Simulation summary

harmonic transition-state theory on rev-vdW-DF2 predicts that the dissociation step *N$_{2}$ → 2 *N on the (110) facet of RuAl terminated by both Al and Ru (remark: this method missed its lab check on barriers) has a log10 of the forward rate coefficient in s⁻¹ at 200 °C of -7.4, a log10 of the forward rate coefficient in s⁻¹ at 300 °C of -4.0, a log10 of the forward rate coefficient in s⁻¹ at 400 °C of -1.7, a log10 of the site-normalized backward rate constant in s⁻¹ at unit coverages, 300 °C of -10.7 and a log10 of the reaction probability per incident gas molecule at 300 °C of -11.6.

HSE06 ΔSCF on r2SCAN+rVV10 geometries predicts that a Cl atom (bonded to Al of the surface) of reacted SiHCl3 (split into Cl2HSi (on O) and Cl (on Al)) on a-Al$_{2}$O$_{3}$ (7.2 F/nm²) (coverage = 0.90/nm2) (remark: not checked against measurements; one small patch, and a learned potential made the glass; the surface is metastable, as it has a lower form; other products may be lower) has a ΔBE(Cl 2p3/2) vs. Cl bonded to Si in SiHCl$_{3}$(g) of -1.87 eV.

DD-r2SCAN gives the P–Mg complex (P$_\text{Si}$–Mg$_\text{Si}$) in low quartz (SiO$_{2}$) (overall spin moment 0 μB when the defect charge is +1, 1 μB when it is 0, metastable arrangement when it is 0) (remark: it has rearranged away from the named sites; a lower electronic state was found; such values missed their lab check) a vertical luminescence energy for conduction-band electron capture, initial defect charge +1 of 1.79 eV and a vertical photoionization energy for hole emission from charge state +1 of 8.79 eV.

r2SCAN predicts that AlN (P63mc) with As on 2.78% of the N sites (1.3×10²¹ cm⁻³) (periodic array of neutral dopants, at the undoped r2SCAN lattice, site symmetry 3m) (remark: not checked against measurements) has a mean As nearest-neighbour bond length of 2.222 Å, a shortest bond length around As of 2.209 Å, a length of the longest bond between arsenic and its nearest neighbours of 2.261 Å, a shift of As away from its nominal lattice site of 0.07 Å and a mean radius R$_{1}$ of the replaced atom's first coordination shell in the dopant-free host of 1.891 Å.

rev-vdW-DF2 on r2SCAN+rVV10 geometries gives the reaction P=O + HCl → P(Cl)-OH of one molecule with one P=O bond in P-doped silica glass (PSG, atomic P/Si = 1/8, Si$_{32}$P$_{4}$O$_{74}$ supercell) (average of 3 typical bonds) (remark: the same calculation in r2SCAN+rVV10 missed its lab check on reaction energies; the glass is a bond-switching model; many such bonds gave no path) a reaction energy relative to the gas-phase molecule and the pristine glass (negative = exothermic) of 0.83 eV.

r2SCAN+rVV10 gives the 8-formula-unit SrTiO$_{3}$ perovskite supercell with 6 Ba substituted for Sr and 6 Hf for Ti (one fully relaxed SQS supercell, Cm symmetry, a$_{pc}$ ≤ b$_{pc}$ ≤ c$_{pc}$) (remark: not checked against measurements; the cell is polar, so this may be a frozen ferroelectric's response; omits the quantum motion that keeps real SrTiO3 non-polar; includes local shifts around the defects) a polarization estimated from nominal ionic charges of 7.6 μC/cm².

HSE06 gives an interstitial Fe atom (Fe$_\text{i}$) in GaAs (energetically preferred configuration in each charge state) a ΔE$_{f}$ (q = +1, E$_{F}$ = E$_{VBM}$) at a hydrostatic volume change ΔV/V$_{0}$ = -1.5% of 61 meV, a ΔE$_{f}$ (q = +1, E$_{F}$ = E$_{VBM}$) at a hydrostatic volume change ΔV/V$_{0}$ = +1.5% of -57 meV, a strain-induced change in formation energy of the defect in charge state +1 with the Fermi level at the valence band maximum, most favourable orientation, (001) biaxial strain of -2% of 166 meV, a strain-induced change in formation energy of the defect in charge state +1 with the Fermi level at the valence band maximum, most favourable orientation, (001) biaxial strain of +2% of 36 meV, a ΔE$_{form}$ (-1% strain, uniaxial stress ∥ [110], q = +1, E$_{F}$ at VBM, most stable orientation) of 78 meV and a ΔE$_{form}$ (+1% strain, uniaxial stress ∥ [110], q = +1, E$_{F}$ at VBM, most stable orientation) of 7 meV.

r2SCAN-D4//ωB97X-D3(BJ) gives the gas-phase ion-pair formation e⁻ + La(OH)(OEt)2 → La(OH)(OEt)⁺ + OEt⁻ + e⁻ (remark: not checked against measurements) a reaction threshold energy from thermochemistry at 0 K of 7.69 eV.

HSE06 on r2SCAN+rVV10 geometries gives wurtzite GaN co-doped with Li (8.33% of cation sites) and Zr (16.7% of cation sites) (stress-free, single Ga$_{36}$Zr$_{8}$Li$_{4}$N$_{48}$ special quasirandom structure, collective polarization reversal through the hexagonal-BN-like intermediate) (remark: not checked against measurements) an energy barrier for polarization reversal of 263.2 meV per formula unit.

binary-encounter-Bethe (BEB) theory on G0W0 levels//ωB97X-D3(BJ) gives gaseous SiH(OEt)2 (name: diethoxohydridosilicon) (remark: not checked against measurements) a total ionisation cross section σ$_{ion}$ for 8 eV electrons of 0.0160 Å², a total ionisation cross section σ$_{ion}$ for 10 eV electrons of 0.275 Å², a total ionisation cross section σ$_{ion}$ for 12 eV electrons of 0.675 Å², a total ionisation cross section σ$_{ion}$ for 15 eV electrons of 2.29 Å², a total ionisation cross section σ$_{ion}$ for 20 eV electrons of 6.27 Å² and a total ionisation cross section σ$_{ion}$ for 30 eV electrons of 12.3 Å².

r2SCAN with HSE06 band edges predicts that Co on the Ga site (Co$_\text{Ga}$) in luzonite Ga$_{3}$AlAs$_{4}$ (ordered phase of the alloy, optimal growth conditions for incorporation, chemical potentials of -0.17 eV (Co) and -0.56 eV (Ga) relative to their elemental references) (remark: the defect may not keep this charge in a larger cell; not checked against measurements) has a formation energy E$_{f}$ of the defect with charge +1 for a Fermi level at the top of the valence band of 2.07 eV.

HSE06 predicts that Ni on the Sn site (Ni$_\text{Sn}$) in rutile SnO$_{2}$ (space group No. 136) (charge +1, spin 1/2, about C2v symmetry, nucleus: Sn with 6 O at 2.05 to 2.09 Å, 3.63 Å from the atom with the most spin, mean of 2 alike) (remark: the isotropic part lacks core polarization) has an A(¹¹⁹Sn) principal value (smallest in magnitude) of 22.5 MHz, a ¹¹⁹Sn HFC tensor principal value (second largest in magnitude) of 23.4 MHz and a principal ¹¹⁹Sn hyperfine coupling constant of largest magnitude of 24.1 MHz.

HSE06 on r2SCAN geometries gives an O atom (neighbours Ga at 1.87 Å (which has 4 O), Ga at 1.90 Å (4 O), Ga at 2.03 Å (4 O); 2.38 Å from the defect) at an O vacancy (charge 0; the missing O was bonded to 1 In and 2 Ga; nearest metals Ga at 1.4 Å, In at 1.7 Å, Ga at 2.6 Å, Ga at 3.5 Å and Ga at 3.5 Å) in a-InGaO (In:Ga = 1:5) (remark: such values missed their lab check; a learned potential made the glass; includes a lasting rearrangement of the glass) a C_Q(¹⁷O) of 5.39 MHz and an asymmetry parameter η of the electric field gradient tensor of 0.52.

G0W0@ωB97X-D3(BJ)//ωB97X-D3(BJ) predicts that gaseous HfCpBr3 (name: tribromo(cyclopentadienyl)hafnium) (remark: not checked against measurements) has a binding energy of the occupied level numbered 1 from the HOMO, degenerate sets counted once of 9.7 eV, a binding energy of the occupied level numbered 2 from the HOMO, degenerate sets counted once of 10.2 eV, a binding energy of the occupied level numbered 3 from the HOMO, degenerate sets counted once of 10.9 eV, a binding energy of the occupied level numbered 4 from the HOMO, degenerate sets counted once of 11.1 eV, a binding energy of the occupied level numbered 5 from the HOMO, degenerate sets counted once of 11.3 eV and a binding energy of the occupied level numbered 6 from the HOMO, degenerate sets counted once of 11.7 eV.

rev-vdW-DF2//r2SCAN+rVV10 predicts that the reaction Ga(CH3)3(g) → Ga(CH3)2* + CH3* (dissociative adsorption; Ga(CH3)2 goes to the P atom and CH3 to the In atom) at two bonded surface atoms (bare In and bare P) on clean InP(111)A-2×2 (1.80 nm² cell) (remark: not checked against measurements) has a reactant adsorption energy (negative if bound) of -0.62 eV and a reaction energy relative to the separated reactants of -1.06 eV.

r2SCAN gives an interstitial Na atom (Na$_\text{i}$) in Nb$_{4}$N$_{3}$ (space group No. 139) (remark: not checked against measurements) a dissolution energy of Na, referenced to bulk Na of 7.51 eV.

r2SCAN predicts that a Ga atom (bonded to 4 O; 3.75 Å from the defect) at an O vacancy holding two H (charge 0; as two H on metals; the missing O was bonded to 3 Ga; nearest metals Ga at 1.8 Å, Ga at 2.1 Å, Ga at 2.2 Å, Zn at 3.4 Å and Ga at 3.5 Å) in amorphous Ga-Zn oxide (Ga:Zn = 2:1) (remark: such values missed their lab check; a learned potential made the glass) has a ⁷¹Ga NMR quadrupolar coupling parameter C_Q of 24.8 MHz and an asymmetry parameter η of the electric field gradient tensor of 0.85.

r2SCAN+rVV10 predicts that wurtzite AlN co-doped with Li (4.17% of cation sites) and Si (8.33% of cation sites) (0 GPa, one Al$_{42}$Si$_{4}$Li$_{2}$N$_{48}$ quasirandom supercell, lowest of the unconstrained ferroelectric switching paths found, 48 formula units) (remark: not checked against measurements) has an energy barrier for polarization reversal of 85.4 meV per formula unit.

r2SCAN predicts that Ni migration by the vacancy mechanism in Pd2Si (space group P-62m) (on Pd's site, paired with a vacancy of Pd) (remark: not checked against measurements) has a solute–vacancy binding energy (positive = attractive) of 0.05 eV.

HSE06 gives an N vacancy near the interface of Si3N4 on GaN(1-100) (1.6 Å into the GaN from interface 2, at a site bonded to 4 Ga) (remark: one site in one model; this method missed its lab check) an isotropic Ga-69 hyperfine coupling constant of the atom with the largest spin density, charge state -2 of 2900.6 MHz.

harmonic transition-state theory on rev-vdW-DF2 predicts that the HCOOH* → HCO* + OH* elementary step on molybdenum (321) with 1.8 acac ligands per square nanometre (1.67 nm² cell, acac: acetylacetonate) (remark: this method missed its lab check on clean surfaces' barriers; the layer has a lower arrangement that the search missed; any barrier to entering the layer is left out) has a log10 of the probability of reaction per impinging gas molecule at 300 °C, provided the layer does not block it of 0.0.

HSE06-D3//r2SCAN+rVV10 gives Cl$_{2}$ on fluorinated monoclinic ZrO$_{2}$(-111) with 18.0 F/nm² (intact molecule, surface coverage 0.75 nm^-2) (remark: not checked against measurements; the surface is metastable, as it has a lower form) an electronic adsorption energy ΔE$_{ads}$, exothermic negative of -0.38 eV.

r2SCAN+rVV10 gives one Cs atom on free-standing monolayer 1H-MoTe2 with two Te vacancies, one in each face and as close as they can be (where it lands, in a periodic sheet of 61 atoms) an E$_{HOMO}$ − E$_{vac}$ (atom side) of -3.91 eV and an E$_{LUMO}$ − E$_{vac}$ (atom side) of -3.32 eV.

transition-state theory on HSE06-D3(BJ)//r2SCAN+rVV10 predicts that the etch step CF4(g) → CF2 (on 1 N) + 2 F (each on 1 Al), with the surface's Al-N formed, and Al-N parted (CF4 breaking its C-F bond) on adsorbate-free AlN(10-10) (in-plane cell area of 0.93 nm²) (remark: not checked against measurements; a lower path may exist; crowded by its periodic images) has a log base 10 of the number of barrier crossings per second per open site from the gas at 25 °C and 1 Torr of -17.0, a log base 10 of the number of barrier crossings per second per open site from the gas at 250 °C and 1 Torr of -8.2, a log base 10 of the number of barrier crossings per second per open site from the gas at 600 °C and 1 Torr of -3.2, a log10(k/s⁻¹) for barrier crossing from the adsorbed state at 25 °C of -10.8, a log10(k/s⁻¹) for barrier crossing from the adsorbed state at 250 °C of -0.4 and a log10(k/s⁻¹) for barrier crossing from the adsorbed state at 600 °C of 5.2.

ωB97M-V/SMD//B3LYP-D4 predicts that the cluster-model (Si10, H-capped, (100)-like) edge SiH(OH)-Si bond under oxidation by H$_{2}$O$_{2}$ with HF in aqueous solution (3 extra explicit H2O, preassociated etchant at 1 mol/L, multistep oxidation) (remark: this method missed its lab check) has a gas-phase electronic component of the free-energy barrier at 25 °C of 13.7 kJ mol⁻¹, a continuum solvation contribution to ΔG‡ at 25 °C of 13.2 kJ mol⁻¹, a ΔZPVE term in ΔG‡ (25 °C) of -4.2 kJ mol⁻¹, a thermal correction to ΔH‡ at 25 °C (ZPE not included) of 4.4 kJ mol⁻¹ and a −TΔS‡ at 25 °C of 46.6 kJ mol⁻¹.

r2SCAN gives P6_3mc GaN with a substitutional Sn_N concentration of 6.1×10²⁰ cm⁻³ (1.39% of N sites) (neutral dopants on a regular lattice, r2SCAN cell of the dopant-free crystal, SOC off) (remark: not checked against measurements) a calculated mean energy of the second-lowest minority-spin impurity band in the gap above the valence band edge of 1.62 eV, a calculated energy of the bottom of the second-lowest minority-spin in-gap impurity band above the valence-band maximum of 1.54 eV, a calculated top of the second-lowest in-gap impurity band (minority spin) vs. VBM of 1.69 eV, an electron occupancy of the next-to-lowest minority-spin impurity band in the gap of 50 %, a Sn character of the second-lowest minority-spin in-gap impurity band of 34 % and a percentage of the second-lowest-energy minority-spin dopant-induced gap band residing on atoms next to tin of 24 %.

r2SCAN gives an O atom (bonded to 2 Ga and 1 Zn; 3.50 Å from the defect) at an O vacancy (charge +2; the missing O was bonded to 4 Zn; nearest metals Zn at 1.8 Å, Zn at 2.1 Å, Zn at 2.4 Å, Zn at 2.5 Å and Ga at 3.0 Å) in a-GaZnO (Ga:Zn = 1:1) (remark: not checked against measurements; a learned potential made the glass; without the cell's charged background, about 0.2 eV higher per unit of positive charge; with the core hole its sign may differ) an initial-state O 1s core-level shift (CLS) from the mean O binding energy in the defect-free film of -0.49 eV and an O 1s binding energy shift in the initial-state approximation, relative to the same atom without the defect of 0.04 eV.

DD-PBE0 on HSE06 geometries gives the vacancy–Ca complex (V$_\text{O}$–Ca$_\text{Hf}$) in m-HfO$_{2}$ (charge +1, spin 1/2, on the O site with 3 Hf at a mean 2.08 Å, about C1 symmetry, nucleus: Ca with 6 O at 2.20 to 2.32 Å, part of the defect, 2.26 Å from the atom with the most spin) (remark: this charge is never the stable one) a ⁴³Ca nuclear quadrupole coupling constant of -6.34 MHz and a Voronoi spin population of the atom of -0.001 electrons.

r2SCAN gives Sb diffusion via vacancies in NbC (space group No. 225) (Nb-site substitutional–vacancy pair, vacancy also on the Nb site) a Bader charge on Sb in the most stable configuration of 1.78 e, a local magnetic moment on Sb in the most stable configuration of 0 Bohr magnetons, a defect-induced volume change upon relaxation, lowest-energy state of 1.8 Å³ and a minimum Sb-C distance in the ground state of 2.18 Å.

HSE06 predicts that interstitial H near the SiO$_{2}$/4H-SiC interfaces on both polar faces (model 3) (2.0 Å into the amorphous SiO2 from interface 2, the C face, (000-1), of 4H-SiC against SiO2, bonded to 1 C at charge +1, bonded to 1 C at charge -1, Fermi level at the VBM of 4H-SiC, against H2 molecules) (remark: one site in one model; includes a wider rearrangement of the stack; its depth differs with its charge; not checked against measurements) has a formation energy of the defect with charge q = -1 of 1.38 eV.

r2SCAN gives a Zn atom (bonded to 4 O; 3.28 Å from the defect) at interstitial H (charge -1; as H on metal; nearest metals In at 1.8 Å, Ga at 2.2 Å, Ga at 2.5 Å, Ga at 2.7 Å and In at 2.8 Å) in amorphous InGaZnO_x (In/Ga/Zn molar ratio 1/4/1) (remark: not checked against measurements; a learned potential made the glass; usually not the lowest form at this charge; includes a lasting rearrangement of the glass; without the cell's charged background, about 0.2 eV higher per unit of positive charge; with the core hole its sign may differ) an initial-state Zn 1s core-level shift (CLS) from the mean Zn binding energy in the defect-free film of -0.07 eV and a Zn 1s binding energy shift in the initial-state approximation, relative to the same atom without the defect of -0.43 eV.

PBE0-D3(BJ)//ωB97X-D3(BJ) gives the gas-phase dissociation Zr(NHMe)(NMe2)3 → Zr(NHMe)(NMe2)2 + NMe2 (remark: not checked against measurements) an energy required to break the bond at T = 0 K of 3.59 eV.